DFT results

compound; case; method; remark; ionization potential [eV]
ordered HfS0.5Se1.5; 2D form; PBE; -; 5.56
WSeTe; 2D form; r2SCAN; doubtful; 4.71
Sc2SeTe2; 2D form; PBEsol; doubtful; 5.33
GeBi2Te4; sheet; PBE; -; 5.12